HSE06 on r2SCAN+rVV10 geometries gives Mg-doped rocksalt AlN with 12.5% cation substitution and charge-compensating vacancies on 4.17% of the nitrogen sites (relaxed lattice parameters and positions (zero stress), one Al42Mg6N46 SQS, no configurational averaging) (remark: this method missed its lab check) a theoretical band gap (counting any defect levels) of 1.99 eV.